- Ba3SnS4O [R3m]: HSE06 (remark: doubtful: two programs disagree under PBEsol; without LO-TO splitting) highest-frequency Γ mode without LO–TO splitting 601 cm^-1